Calculated properties

We ran r2SCAN with spin–orbit coupling on La₃TaO₇ (P1̄) and found that its spin-splitting energy ΔE (VB) is 0.00 meV, its spin-splitting parameter α of the valence band is 0.00 eV Å, its spin-splitting energy ΔE (CB) is 0.00 meV and its linear spin-splitting coefficient of the conduction band is 0.00 eV Å.
When RhSeF (P3m1) is calculated with r2SCAN with spin–orbit coupling, the spin-splitting energy ΔE (VB) is 0.00 meV and the spin-splitting energy ΔE (CB) is 70 meV.
When Rb₂PbHg₂Se₄ (C2/m) is calculated with r2SCAN with spin–orbit coupling, the spin-splitting energy ΔE (VB) is 0.00 meV, the spin-splitting parameter α of the valence band is 0.00 eV Å, the spin-splitting energy ΔE (CB) is 0.00 meV and the linear spin-splitting coefficient of the conduction band is 0.00 eV Å.
When In3AlN4 (Cm) is calculated with r2SCAN with spin–orbit coupling, the spin-splitting energy ΔE (VB) is 0.00 meV, the spin-splitting parameter α of the valence band is 0.06 eV Å and the spin-splitting energy ΔE (CB) is 0.00 meV.
We ran r2SCAN with spin–orbit coupling on bismuth niobate (BiNbO₄) (C2) and found that its spin-splitting energy ΔE (VB) is 32 meV, its spin-splitting parameter α of the valence band is 0.34 eV Å, its spin-splitting energy ΔE (CB) is 99 meV and its linear spin-splitting coefficient of the conduction band is 0.57 eV Å.
We ran r2SCAN with spin–orbit coupling on Na₃CaB₅O₁₀ (P1̄) and found that its spin-splitting energy ΔE (VB) is 0.00 meV, its spin-splitting parameter α of the valence band is 0.00 eV Å, its spin-splitting energy ΔE (CB) is 0.00 meV and its linear spin-splitting coefficient of the conduction band is 0.00 eV Å.
When BaTeF6 (C2/m) is calculated with r2SCAN with spin–orbit coupling, the spin-splitting energy ΔE (VB) is 0.00 meV, the spin-splitting parameter α of the valence band is 0.00 eV Å, the conduction-band spin-orbit splitting ΔSO is 0.78 eV, the spin-splitting energy ΔE (CB) is 0.00 meV and the linear spin-splitting coefficient of the conduction band is 0.00 eV Å.
We ran r2SCAN with spin–orbit coupling on zinc cobaltite (ZnCo₂O₄) (Fd3̄m) and found that its spin-splitting energy ΔE (VB) is 0.00 meV, its spin-splitting parameter α of the valence band is 0.00 eV Å, its spin-splitting energy ΔE (CB) is 0.00 meV and its linear spin-splitting coefficient of the conduction band is 0.00 eV Å.